Calculated properties

With WC, we obtain for the (110) facet of tetragonal CoCuPt (P4mm) (d_slab = 3.8 Å) an E_vac − EF of 5.12 eV.
With BEEF-vdW, we obtain for monoclinic Cd8O2S5Se (Pm) a ΔEf of -0.76 eV/atom.
With DFT (PBEsol), we obtain for monoclinic AgO7ScV2 (C2) a cell length a of 7.265 Å, a cell length b of 8.485 Å and a length of lattice vector c of 4.967 Å.
With optPBE-vdW, we obtain for Ta substituting for Ti in Ti2VMo2 (R-3m) (1 in 14) (remark: doubtful: it includes the strain energy of another functional's geometry) an energy of substitution of 0.06 eV.
Calculations on a chlorine substitutional on oxygen (site 1 of 8) in monoclinic NbO8TaTi2 (Cm) (on 1 of 32 sublattice sites) with N12 yield a density of states within about 0.4 eV of the Fermi energy of 0.491 states/eV per atom.
Calculations on Sc substituting for Nb (next to 2 Al, 6 Mo and 6 Nb) in Nb6Mo5Al (C2/m) (1 in 12) with hybrid DFT (HSE06) yield a density of states within about 0.4 eV of the Fermi energy of 0.569 states/eV per atom.
With DFT (r2SCAN), we obtain for neutral interstitial hydrogen in rhombohedral Mg3MoO6 (R-3) (40 atoms per supercell, pure elements as reference) an E_f of 0.31 eV.
Calculations on a neutral Ge vacancy (site 1 of 2) in La8Ge5Bi (I-4) (28-atom cell, from the pure elements) with DFT (PBEsol) yield an E_f of 2.67 eV.
With r2SCAN+D3(BJ), we obtain for Mg substituting for Bi (6-fold site) in Bi2Se2ClI (P3m1) (1 in 8) a cell length a of 4.119 Å, a length of lattice vector c of 12.72 Å, an average distance from the dopant site to its 6 nearest neighbors of 2.675 Å and an atomic volume change ΔΩ/Ω0 of -3.333 %.
Calculations on a neutral vacancy on the scandium sublattice (15-fold site) in hexagonal As3Sc5 (P6_3/mcm) (Sc-rich environment, 48 atoms per supercell) with DFT-LDA (remark: doubtful: it includes the strain energy of another functional's geometry) yield an E_f of 2.61 eV.
With MS0, we obtain for the (10-11) facet of rhombohedral Al3Ga3Y2 (R-3m) (d_slab = 10.4 Å) an E_vac − EF of 3.51 eV.
With DFT (r2SCAN), we obtain for Bi substituting for Sb (4-fold site) in Ba3Mg2Cu2Sb4 (P-3m1) (1 in 16) a cell length a of 4.686 Å, a length of lattice vector c of 17.76 Å, an average distance from the dopant site to its 4 nearest neighbors of 2.912 Å and an atomic volume change ΔΩ/Ω0 of 0.275 %.